zirconium disulphide (P4₂/nmc) was studied in MACE-MPA-0 (machine-learned potential), where its formation energy equals -1.31 eV/atom. As measured, ZrS2 (α, P-3m1) has a formation enthalpy of -577.39 kJ/mol (298 K).
Within PET-MAD-S 1.6 (machine-learned potential), Ag₂B (silver boride) (P4₂/mnm) is found to have a formation energy of 0.79 eV/atom.
4H-carborundum was studied in MACE-MPA-0 (machine-learned potential), where its formation energy equals -0.28 eV/atom. Measurements on it find a formation enthalpy of -66.6 kJ/mol (4H).
Ta2Nb2AsP3 (C2) was studied in PBE (remark: doubtful: it includes the strain energy of another functional's geometry), where its formation energy equals -0.87 eV/atom.
the Zr-Ag-Ga compound Zr₆AgGa₂ (P-62m) was studied in SevenNet-0 (machine-learned potential), where its formation energy equals -0.24 eV/atom.
W₃Nb₃Al₂C₄ (tungsten niobium aluminum carbide) (P3m1) was studied in SevenNet-l3i5 (machine-learned potential), where its formation energy equals -0.23 eV/atom.
Within PBEsol, Ta₂Al₃C₄ (tantalum aluminum carbide) (P6₃/mmc) is found to have a formation energy of -0.30 eV/atom.
Within RPBE, YInN₂ (yttrium indium nitride) (P3m1) is found to have a formation energy of -0.57 eV/atom.
HfWTi₂Si₄ (hafnium tungsten titanium silicide) (Pm) was studied in PBE (remark: doubtful: it includes the strain energy of another functional's geometry), where its formation energy equals -0.56 eV/atom.
Within PBEsol, GePbC (P3m1) is found to have a formation energy of 0.87 eV/atom.
Within PET-MAD-S 1.6 (machine-learned potential), La₂Au₄GaSb (lanthanum gold gallium antimonide) (R-3m) is found to have a formation energy of -0.72 eV/atom.
Within LDA, GaAl3As3P (R3m) is found to have a formation energy of -0.48 eV/atom.
Within PET-OMat-S (machine-learned potential), the Mn-Co compound MnCo₃ (C2/m) is found to have a formation energy of 0.06 eV/atom.
Within LDA, Zn3SiGe2N6 (C2/m) (remark: doubtful: it includes the strain energy of another functional's geometry) is found to have a formation energy of -0.27 eV/atom.
CuAuSn8 (C222) was studied in r2SCAN, where its formation energy equals 0.08 eV/atom.
Within vdW-DF-C09, In2GaSe4 (P3m1) is found to have a formation energy of -0.47 eV/atom.
the Ni-Ag-Cu compound NiAgCu₂ (R-3m) was studied in PET-OMat-S (machine-learned potential), where its formation energy equals 0.12 eV/atom.
Within LDA, ErPtCu4 (F-43m) is found to have a formation energy of -0.35 eV/atom.
Nb2Al2CN3 (Cmmm) was studied in PBEsol, where its formation energy equals -0.86 eV/atom.
Within LDA, Sn2ZnS2Se (Cm) is found to have a formation energy of -0.54 eV/atom.
Within r2SCAN, YSc₃AlN₅ (yttrium scandium aluminum nitride) (R3m) is found to have a formation energy of -1.89 eV/atom.
Within PBEsol, Ag₃In₄Sb (silver indium antimonide) (Pm) is found to have a formation energy of 0.02 eV/atom.
Within rev-vdW-DF2, WMoTe₄ (tungsten molybdenum telluride) (P-6m2) is found to have a formation energy of -0.12 eV/atom.
HfVTiO6 (P3m1) was studied in PBEsol (remark: doubtful: it includes the strain energy of another functional's geometry), where its formation energy equals -2.95 eV/atom.
An isolated sheet of NbYN₂Br₂ was studied in PBE (remark: doubtful: it includes the strain energy of another functional's geometry), where its formation energy equals -1.40 eV/atom.
Within MS2, LuFeCrO4 (R3m) (remark: doubtful: it includes the strain energy of another functional's geometry) is found to have a formation energy of -2.39 eV/atom.
SrBaTi₂O₆ (strontium barium titanium oxide) (Fm-3m) was studied in r2SCAN (remark: doubtful: it includes the strain energy of another functional's geometry), where its formation energy equals -3.44 eV/atom.
Within r2SCAN, Hf₂SnO₆ (hafnium tin oxide) (P-3m1) is found to have a formation energy of -3.10 eV/atom.
calcium ruthenium trioxide (I4/mcm) was studied in PBE, where its formation energy equals -1.79 eV/atom.
Within PBE, CdGa₂As₂ (cadmium gallium arsenide) (Cmmm) (remark: doubtful: it includes the strain energy of another functional's geometry) is found to have a formation energy of 0.17 eV/atom.
Within PBE+U, BaSrMn₃F₁₀ (barium strontium manganese fluoride) (C2/m) is found to have a formation energy of -3.42 eV/atom.
CoAgB2 (Amm2) was studied in PBE, where its formation energy equals 0.30 eV/atom.